First-principles data

Within GW (G0W0@LDA), zinc-blende AlP (+0.8% (110) biaxial strain) is found to have a calculated lowest direct bandgap of 3.807 eV. In the lab, unstrained AlP (F-43m) shows a smallest direct gap of 3.6 eV (298 K, at zone centre).
InAlP2 (space group P-4m2) (-2.4% uniaxial strain along [100]) was studied in HSE06@PBE, where its calculated lowest direct bandgap equals 2.377 eV. When Al0.5In0.5P (alloy, F-43m) is measured, the smallest direct gap is 2.61 eV (film, 6e+17 carriers per cm³, p-type cladding layer in laser structure, photoreflectance).